First-principles data

| Formula | Symmetry | Theory | Result |
|---|---|---|---|
| La$_2$ZnO$_4$ | No. 139 | r2SCAN meta-GGA | vertical energy spacing from the valence band edge to the next band below 2.20 eV; minimum energy separation to the next conduction band for states near the CBM 1.17 eV; closest approach in energy of the top valence band to the next lower band around the VBM 1.81 eV |
| ZrBr$_2$ | No. 160 | r2SCAN meta-GGA | vertical energy spacing from the valence band edge to the next band below 3.00 eV; minimum energy separation to the next conduction band for states near the CBM 0.72 eV; closest approach in energy of the top valence band to the next lower band around the VBM 3.00 eV; r2SCAN mean effective mass m* of the heavier carrier type 0.69 mₑ; contrast in directionality between electrons and holes from r²SCAN 10.6 |
| Na$_3$Li$_2$ReO$_6$ | No. 12 | r2SCAN meta-GGA | vertical energy spacing from the valence band edge to the next band below 0.22 eV; minimum energy separation to the next conduction band for states near the CBM 0.15 eV; closest approach in energy of the top valence band to the next lower band around the VBM 0.08 eV; absolute CBM offset between spin channels 0.00 eV; energy separation between the VBM and the opposite-spin valence band edge 0.00 eV; heavier-carrier mean m* 4.56 mₑ |
| NaCdO(OH) | No. 63 | r2SCAN+rVV10 | vertical energy spacing from the valence band edge to the next band below 0.03 eV; minimum energy separation to the next conduction band for states near the CBM 2.21 eV; closest approach in energy of the top valence band to the next lower band around the VBM 0.00 eV; mean conduction-band effective mass parallel to the layers 0.24 mₑ |
| Zr$_2$TiBr$_6$ | No. 8 | r2SCAN meta-GGA | vertical energy spacing from the valence band edge to the next band below 0.00 eV; minimum energy separation to the next conduction band for states near the CBM 0.08 eV; closest approach in energy of the top valence band to the next lower band around the VBM 0.00 eV; r2SCAN mean effective mass m* of the heavier carrier type 0.99 mₑ; contrast in directionality between electrons and holes from r²SCAN 13.6 |
| ordered NbS$_2$I$_{0.5}$Br$_{1.5}$ | No. 8 | r2SCAN+rVV10 | vertical energy spacing from the valence band edge to the next band below 0.50 eV; minimum energy separation to the next conduction band for states near the CBM 0.23 eV; closest approach in energy of the top valence band to the next lower band around the VBM 0.39 eV; average in-plane hole effective mass 0.55 mₑ |
| ZnIn2S4 | R3m | r2SCAN+rVV10 | vertical energy spacing from the valence band edge to the next band below 0.00 eV; minimum energy separation to the next conduction band for states near the CBM 0.39 eV; closest approach in energy of the top valence band to the next lower band around the VBM 0.00 eV; heavier-carrier mean m* 0.81 mₑ; contrast in directionality between electrons and holes 11.6 |
| NaCN | Imm2 | r2SCAN+rVV10 | vertical energy spacing from the valence band edge to the next band below 1.58 eV; minimum energy separation to the next conduction band for states near the CBM 0.68 eV; minimum same-k energy spacing between the topmost valence band and the next near the valence band maximum 1.05 eV |
| YOBr | R-3m | r2SCAN meta-GGA | vertical energy spacing from the valence band edge to the next band below 0.00 eV; minimum energy separation to the next conduction band for states near the CBM 1.42 eV; closest approach in energy of the top valence band to the next lower band around the VBM 0.00 eV; r2SCAN mean effective mass m* of the heavier carrier type 2.08 mₑ; average effective mass m* of the heavier carrier relative to that of the lighter carrier, calculated with r²SCAN 1.68 |
| β-ZrNCl | - | r2SCAN+rVV10 | vertical energy spacing from the valence band edge to the next band below 1.63 eV; minimum energy separation to the next conduction band for states near the CBM 1.09 eV; closest approach in energy of the top valence band to the next lower band around the VBM 1.46 eV; average in-plane hole effective mass 1.17 mₑ |
| Cs$_3$Mn$_2$GeCl$_9$ | No. 38 | r2SCAN+rVV10 | vertical energy spacing from the valence band edge to the next band below 1.44 eV; minimum energy separation to the next conduction band for states near the CBM 0.00 eV; closest approach in energy of the top valence band to the next lower band around the VBM 1.32 eV; absolute CBM offset between spin channels 0.00 eV; energy separation between the VBM and the opposite-spin valence band edge 0.00 eV |
| 3R-ZrCl$_2$ | - | r2SCAN+rVV10 | vertical energy spacing from the valence band edge to the next band below 3.00 eV; contrast in directionality between electrons and holes 8.9; heavier-carrier mean m* 0.86 mₑ |
| MgAl$_2$Te$_4$ | No. 166 | r2SCAN+rVV10 | vertical energy spacing from the valence band edge to the next band below 0.18 eV; minimum energy separation to the next conduction band for states near the CBM 0.17 eV; closest approach in energy of the top valence band to the next lower band around the VBM 0.00 eV; complexity factor N$_v$*K* for electrons 8.4 |
| InZrS$_3$Cl | No. 11 | r2SCAN+rVV10 | vertical energy spacing from the valence band edge to the next band below 0.11 eV; minimum energy separation to the next conduction band for states near the CBM 0.34 eV; closest approach in energy of the top valence band to the next lower band around the VBM 0.02 eV; average in-plane hole effective mass 0.52 mₑ |
| LiSnI$_3$ | No. 44 | r2SCAN+rVV10 | vertical energy spacing from the valence band edge to the next band below 1.29 eV; minimum energy separation to the next conduction band for states near the CBM 1.20 eV; closest approach in energy of the top valence band to the next lower band around the VBM 1.14 eV |
| BiNbO2Cl4 | Pm | r2SCAN+rVV10 | vertical energy spacing from the valence band edge to the next band below 1.11 eV; closest approach in energy of the top valence band to the next lower band around the VBM 0.99 eV |
| Aurivillius-phase SrBi2Ta2O9 | Cmc21 | r2SCAN meta-GGA | vertical energy spacing from the valence band edge to the next band below 0.00 eV; minimum energy separation to the next conduction band for states near the CBM 0.07 eV; closest approach in energy of the top valence band to the next lower band around the VBM 0.00 eV; absolute CBM offset between spin channels 0.00 eV; energy separation between the VBM and the opposite-spin valence band edge 0.00 eV |
| InOI | No. 63 | r2SCAN meta-GGA | vertical energy spacing from the valence band edge to the next band below 0.23 eV; minimum energy separation to the next conduction band for states near the CBM 2.06 eV; closest approach in energy of the top valence band to the next lower band around the VBM 0.21 eV; absolute CBM offset between spin channels 0.00 eV; energy separation between the VBM and the opposite-spin valence band edge 0.00 eV; mean in-plane m$_e$* (r²SCAN) 0.29 mₑ |
| alpha-ZrNI | Pmmn | r2SCAN meta-GGA | vertical energy spacing from the valence band edge to the next band below 0.24 eV; minimum energy separation to the next conduction band for states near the CBM 1.68 eV; closest approach in energy of the top valence band to the next lower band around the VBM 0.16 eV; limited m*$_{DOS}$ for electrons (r2SCAN) 0.43 mₑ |
| TlBa$_2$Ta$_3$O$_{10}$ | No. 123 | r2SCAN meta-GGA | vertical energy spacing from the valence band edge to the next band below 0.00 eV; minimum energy separation to the next conduction band for states near the CBM 0.65 eV; closest approach in energy of the top valence band to the next lower band around the VBM 0.00 eV |